GGA-PBEsol predicts that GaN (+2% biaxial strain in the (0001) plane, other dimensions held) has a strain energy Es of 12.52 meV per atom and an average in-plane stress (tensile positive) of 8.626 GPa.
GGA-PBE gives GeN₂Zn (P3m1, No. 156) (+0.8% uniaxial strain along [11-20]) a strain energy Es of 0.315 meV per atom and a uniaxial stress (+ tensile, − compressive) of 1.522 GPa.
GGA-PBE gives BrCl₂CsPb perovskite (P4/mmm, No. 123) (+2.25% uniaxial strain along [001], other dimensions held) a strain energy Es of 2.341 meV per atom, a uniaxial stress (+ tensile, − compressive) of 0.880 GPa and a harmonic mean of the directional hole effective masses of 0.206 m₀.
r²SCAN gives wurtzite GeSi (P6₃mc, No. 186) (-1.2% uniaxial strain along [0001]) a strain energy Es of 1.944 meV per atom and a uniaxial stress (+ tensile, − compressive) of -2.455 GPa.
SevenNet-0+D3(BJ) (machine-learned potential) predicts that LiS₂Sc (P3m1, No. 156) (+2% biaxial strain in the (0001) plane, other dimensions held) has a strain energy Es of 5.075 meV per atom and an average in-plane stress (tensile positive) of 1.931 GPa.
rigid-ion Morse (force field) gives O₆Sr₂TiZr (I4/m, No. 87) (-0.5% uniaxial strain along [001]) a strain energy Es of 0.225 meV per atom and a uniaxial stress (+ tensile, − compressive) of -1.114 GPa.
GGA-PBEsol gives Sc4In3YN8 (Pm) (+1.6% biaxial strain in the (001) plane, other dimensions held) a strain energy Es of 8.594 meV per atom and an average in-plane stress (tensile positive) of 7.148 GPa.
PBE+D3(BJ) gives Cl₄Zr (P2/c, No. 13) (-1.2% uniaxial strain along [100]) a strain energy Es of 0.262 meV per atom and a uniaxial stress (+ tensile, − compressive) of -0.172 GPa.
GFN1-xTB (tight binding) gives CdGa₄MgO₈ (F-43m, No. 216) (-2% biaxial strain in the (001) plane) a strain energy Es of 2.562 meV per atom and an average in-plane stress (tensile positive) of -1.785 GPa.
GGA-PBEsol predicts that GaAlPSb (R3m) (+1.5% biaxial strain in the (10-10) plane) has a strain energy Es of 4.531 meV per atom and an average in-plane stress (tensile positive) of 1.958 GPa.
LDA gives NaYAsBr (R3m) (-1% biaxial strain in the (0001) plane) a strain energy Es of 1.378 meV per atom and an average in-plane stress (tensile positive) of -0.883 GPa.
SevenNet-0+D3(BJ) (machine-learned potential) gives Al₂N₄ScY (P2/m, No. 10) (-4.5% biaxial strain in the (010) plane) a strain energy Es of 53.76 meV per atom and an average in-plane stress (tensile positive) of -18.67 GPa.
PBE+D3(BJ) gives SSeSn (P3m1, No. 156) (-1.2% uniaxial strain along [1-100]) a strain energy Es of 1.124 meV per atom and a uniaxial stress (+ tensile, − compressive) of -1.231 GPa.
rigid-ion Morse (force field) predicts that O₄TiZr (I-4m2, No. 119) (-1.2% uniaxial strain along [110]) has a strain energy Es of 1.135 meV per atom and a uniaxial stress (+ tensile, − compressive) of -2.331 GPa.
PET-OMAD-S (machine-learned potential) gives CdHgSTe (R3m, No. 160) (+1.5% biaxial strain in the (10-10) plane, other dimensions held) a strain energy Es of 4.336 meV per atom and an average in-plane stress (tensile positive) of 1.514 GPa.
Stillinger-Weber (force field) gives CdS₂Te₂Zn₃ (Cmm2, No. 35) (-2% biaxial strain in the (010) plane) a strain energy Es of 8.566 meV per atom and an average in-plane stress (tensile positive) of -2.789 GPa.
GGA-PBE predicts that Mg₃SSe₂ (P3m1, No. 156) (-1% uniaxial strain along [11-20]) has a strain energy Es of 0.412 meV per atom and a uniaxial stress (+ tensile, − compressive) of -0.504 GPa.
PET-OMat-S (machine-learned potential) gives BaCaO₆Ti₂ (P4/mmm, No. 123) (+2.4% biaxial strain in the (110) plane, other dimensions held) a strain energy Es of 16.68 meV per atom and an average in-plane stress (tensile positive) of 8.460 GPa.
GGA-PBEsol gives AsIn₂P (Cm, No. 8) (-0.8% biaxial strain in the (001) plane) a strain energy Es of 1.372 meV per atom and an average in-plane stress (tensile positive) of -1.028 GPa.
GGA-PBE predicts that LaNaO₆Ti₂ (P4/mmm, No. 123) (+3.6% shear strain between [100] and [001]) has a strain energy Es of 3.937 meV per atom and a shearing stress (τ) of 2.940 GPa.
GGA-PBE predicts that CdTe (+3% biaxial strain in the (111) plane, other dimensions held) has a strain energy Es of 14.67 meV per atom and an average in-plane stress (tensile positive) of 2.169 GPa.
GGA-PBEsol predicts that berthierite (FeS₄Sb₂) (Pnma, No. 62) (-1.6% uniaxial strain along [100]) (remark: doubtful) has a strain energy Es of 1.091 meV per atom and a uniaxial stress (+ tensile, − compressive) of -1.178 GPa.
PET-MAD-S 1.6 (machine-learned potential) gives CuF₆Hf (P-1, No. 2) (+1.5% shear strain between [100] and [010]) (remark: doubtful) a strain energy Es of 0.223 meV per atom and a shearing stress (τ) of 0.348 GPa.
PET-MAD-S 1.6 (machine-learned potential) gives SrCaTi2O6 (Cmcm) (-1.5% biaxial strain in the (010) plane) a strain energy Es of 4.977 meV per atom and an average in-plane stress (tensile positive) of -4.529 GPa.
GGA-PBE gives Pb₃S₂Se₃Sn₂ (R3m, No. 160) (+3% biaxial strain in the (001) plane) a strain energy Es of 5.844 meV per atom and an average in-plane stress (tensile positive) of 1.240 GPa.
GGA-PBEsol predicts that tetragonal BaO2 (I4/mmm) (+1.6% biaxial strain in the (100) plane, other dimensions held) has a strain energy Es of 3.731 meV per atom and an average in-plane stress (tensile positive) of 2.648 GPa.
MACE-MPA-0 (machine-learned potential) predicts that As₂BaCo₂ (I4/mmm, No. 139) (+4.5% biaxial strain in the (001) plane, other dimensions held) has a strain energy Es of 40.17 meV per atom and an average in-plane stress (tensile positive) of 6.448 GPa.
PET-OMAD-S (machine-learned potential) predicts that Ti3Mo5CN7 (Cm) (+3.6% biaxial strain in the (010) plane) has a strain energy Es of 50.42 meV per atom and an average in-plane stress (tensile positive) of 22.08 GPa.
PET-OMat-S+D3(BJ) (machine-learned potential) predicts that β-BiI (+2.25% uniaxial strain along [100]) has a strain energy Es of 0.794 meV per atom and a uniaxial stress (+ tensile, − compressive) of 0.276 GPa.
Stillinger-Weber (force field) predicts that Cd₅S₄Te (R3m, No. 160) (-0.75% uniaxial strain along [0001]) has a strain energy Es of 0.453 meV per atom and a uniaxial stress (+ tensile, − compressive) of -0.728 GPa.
GGA-PBEsol predicts that CdS₅Sn₄ (I4/mmm, No. 139) (+1.5% biaxial strain in the (001) plane) has a strain energy Es of 4.229 meV per atom and an average in-plane stress (tensile positive) of 1.980 GPa.
non-SCC DFTB+LJ (tight binding) gives C₇Si (P-43m, No. 215) (+1% biaxial strain in the (001) plane) a strain energy Es of 3.390 meV per atom and an average in-plane stress (tensile positive) of 7.312 GPa.